Computed values

Al$_4$FeO$_7$ (Cmcm); r2SCAN+U shifted to the HSE06 gap; refractive index n along [100] at λ = 589 nm 1.71; n (E ∥ b, λ = 589 nm) 1.69; refractive index along the c axis at 589 nm 1.70
Ag3AuS2 (R32); r2SCAN shifted to the HSE06 gap; n$_{⊥c}$ (λ = 589 nm) 2.91; refractive index along the c axis at 589 nm 3.02
YMnFeO5 (Pbam); r2SCAN+U shifted to the HSE06 gap; refractive index n along [100] at λ = 589 nm 2.25; n (E ∥ b, λ = 589 nm) 2.46; refractive index along the c axis at 589 nm 2.38
Li$_2$SbScSe$_4$ (P2/m); r2SCAN shifted to the HSE06 gap; refractive index n for 589 nm light polarised nearly normal to the b–c plane 3.26; n (E ∥ b, λ = 589 nm) 3.87; RI at 589 nm (5° from the c axis) 4.28
FrLiMnSe2 (I-4m2); r2SCAN+rVV10 shifted to the HSE06 gap; n$_{⊥c}$ (λ = 589 nm) 2.32; refractive index along the c axis at 589 nm 2.19
BaEuF5 (C2/c); r2SCAN shifted to the HSE06 gap; n (λ = 589 nm, E at 43° to a) 1.50; RI at 589 nm (46° from the c axis) 1.51; n (E ∥ b, λ = 589 nm) 1.52
CaTa2O6 (Pnma); r2SCAN shifted to the HSE06 gap; refractive index n along [100] at λ = 589 nm 2.13; n (E ∥ b, λ = 589 nm) 2.16; refractive index along the c axis at 589 nm 2.07
CrO$_{24}$P$_6$Sb$_2$Ti$_3$ (P1); r2SCAN+U shifted to the HSE06 gap; 589 nm index of refraction with vibration direction nearly normal to (001) 1.37; refractive index at 589 nm for light polarized at 25° to b 1.84; n (λ = 589 nm, E at 54° to a) 1.88
Rb2NaNbS4 (P-1); r2SCAN+rVV10 shifted to the HSE06 gap; n (λ = 589 nm, E at 22° to a) 2.17; refractive index at 589 nm for light polarized at 21° to b 2.19; RI at 589 nm (15° from the c axis) 2.23
LaO$_6$RaRuZn (Cm); r2SCAN shifted to the HSE06 gap; RI at 589 nm (37° from the c axis) 2.54; n (λ = 589 nm, E at 29° to a) 2.55; refractive index at 589 nm for light polarized at 35° to b 2.59
F$_6$In$_3$Sc (Fmmm); r2SCAN shifted to the HSE06 gap; refractive index n along [100] at λ = 589 nm 3.29; n (E ∥ b, λ = 589 nm) 2.06; refractive index along the c axis at 589 nm 2.15
AgGaMg$_2$S$_4$ (I$\bar{4}$2m); r2SCAN shifted to the HSE06 gap; n$_{⊥c}$ (λ = 589 nm) 2.28; refractive index along the c axis at 589 nm 2.23
F$_2$KMg$_2$NaO$_{10}$Si$_4$ (C2/m); r2SCAN shifted to the HSE06 gap; n (E ∥ b, λ = 589 nm) 1.53; n (λ = 589 nm, E at 5° to a) 1.53; 589 nm index of refraction with vibration direction nearly normal to (001) 1.54
At$_2$Ba$_2$HgO$_2$ (C2/m); r2SCAN shifted to the HSE06 gap + spin-orbit coupling; n (λ = 589 nm, E at 50° to a) 2.25; n (E ∥ b, λ = 589 nm) 2.26; RI at 589 nm (16° from the c axis) 2.36
C11H15NO7S2V (P-1); r2SCAN+rVV10 shifted to the HSE06 gap; RI at 589 nm (10° from the c axis) 1.61; n (λ = 589 nm, E at 35° to a) 1.80; refractive index at 589 nm for light polarized at 5° to b 1.81
BaCu(PO4)Cl (P212121); r2SCAN shifted to the HSE06 gap; refractive index n along [100] at λ = 589 nm 1.74; n (E ∥ b, λ = 589 nm) 1.78; refractive index along the c axis at 589 nm 1.79
BrCs$_2$I$_5$Ti (I4mm); r2SCAN+rVV10 shifted to the HSE06 gap; n$_{⊥c}$ (λ = 589 nm) 3.12; refractive index along the c axis at 589 nm 2.61
ScSeAt (Pmmn); r2SCAN+rVV10 shifted to the HSE06 gap; refractive index n along [100] at λ = 589 nm 3.13; n (E ∥ b, λ = 589 nm) 3.00; refractive index along the c axis at 589 nm 2.80
SeF$_4$ (selenium tetrafluoride) (P2$_1$2$_1$2$_1$); r2SCAN+rVV10 shifted to the HSE06 gap; refractive index n along [100] at λ = 589 nm 1.54; n (E ∥ b, λ = 589 nm) 1.63; refractive index along the c axis at 589 nm 1.64
CoCuHfS$_4$ (Imma); r2SCAN shifted to the HSE06 gap; refractive index n along [100] at λ = 589 nm 3.79; n (E ∥ b, λ = 589 nm) 3.46; refractive index along the c axis at 589 nm 4.07
MgBe2TeO6 (C2/c); r2SCAN shifted to the HSE06 gap; n (λ = 589 nm, E at 30° to a) 1.75; n (E ∥ b, λ = 589 nm) 1.78; RI at 589 nm (54° from the c axis) 1.81
AtBrGa (P1); r2SCAN+rVV10 shifted to the HSE06 gap; refractive index at 589 nm for light polarized at 39° to b 2.27; RI at 589 nm (44° from the c axis) 2.42; n (λ = 589 nm, E at 40° to a) 2.48
Ir$_3$MgSb$_3$V$_2$ (Cc); r2SCAN shifted to the HSE06 gap; RI at 589 nm (41° from the c axis) 5.41; n (E ∥ b, λ = 589 nm) 5.71; n (λ = 589 nm, E at 21° to a) 5.66
NaNpO4 (Cmmm); r2SCAN shifted to the HSE06 gap + spin-orbit coupling; refractive index n along [100] at λ = 589 nm 2.13; n (E ∥ b, λ = 589 nm) 1.94; refractive index along the c axis at 589 nm 2.80
Au$_2$Br$_8$Ca (I422); r2SCAN+rVV10 shifted to the HSE06 gap; n$_{⊥c}$ (λ = 589 nm) 2.45; refractive index along the c axis at 589 nm 4.26
BaCuO$_7$Po$_2$ (Ama2); r2SCAN shifted to the HSE06 gap; refractive index n along [100] at λ = 589 nm 2.67; n (E ∥ b, λ = 589 nm) 2.41; refractive index along the c axis at 589 nm 2.84
CaF$_6$MoNa (P$\bar{3}$1c); r2SCAN+U shifted to the HSE06 gap; n$_{⊥c}$ (λ = 589 nm) 1.54; refractive index along the c axis at 589 nm 1.49
BiLaO$_3$ (R$\bar{3}$); r2SCAN shifted to the HSE06 gap; n$_{⊥c}$ (λ = 589 nm) 2.25; refractive index along the c axis at 589 nm 2.21
Cs5GeAs3 (Pnma); r2SCAN+rVV10 shifted to the HSE06 gap; refractive index n along [100] at λ = 589 nm 3.43; n (E ∥ b, λ = 589 nm) 2.46; refractive index along the c axis at 589 nm 3.69
Tl(NO3)3·3H2O (R-3); r2SCAN+rVV10 shifted to the HSE06 gap; n$_{⊥c}$ (λ = 589 nm) 1.77; refractive index along the c axis at 589 nm 1.68
As$_2$KO$_8$Pa (P$\bar{3}$m1); r2SCAN shifted to the HSE06 gap; n$_{⊥c}$ (λ = 589 nm) 1.71; refractive index along the c axis at 589 nm 1.79
CsZnUTe3 (Cmcm); r2SCAN+rVV10 shifted to the HSE06 gap; refractive index n along [100] at λ = 589 nm 2.12; n (E ∥ b, λ = 589 nm) 2.58; refractive index along the c axis at 589 nm 3.21